First-principles data

Crystal	Symmetry	Theory	Remark	Top optical phonon [cm⁻¹]
NiMnAu4Ge2S8	Amm2, No. 38	PET-OMat-S (machine-learned potential)	without LO-TO splitting	327
Cu2AgAsTe3S	Cm, No. 8	MACE-MPA-0 (machine-learned potential)	without LO-TO splitting	251
AgV8	I4/mmm, No. 139	PET-MAD-S 1.6 (machine-learned potential)	without LO-TO splitting	292
Sr4Ni3PtIn4	Pm	MACE-MPA-0 (machine-learned potential)	without LO-TO splitting	139